Compound	Symmetry	System	Functional	Remark	Result
orthorhombic GeSiW	Amm2, #38	-	DFT-PBE	doubtful	DOS within ~0.4 eV of E_F 0.203 states/eV per atom
trigonal CMg2OSr	P3m1, #156	under biaxial strain of -1.6% in the (10-10) plane	SevenNet-0 (machine-learned potential)	-	ΔE vs. the undeformed cell 2.601 meV/atom; avg. in-plane stress (+ = tension) -1.696 GPa